DFT results

Pb2CGe (R3m) was studied in PBEsol (remark: without LO-TO splitting), where its top zone-centre optical mode equals 444 1/cm.
Within LDA, a sheet of NbSSe (R3m) (2 layers) is found to have a D(E) averaged from about 0.2 eV below to about 0.2 eV above E_F of 0.907 states/eV per atom.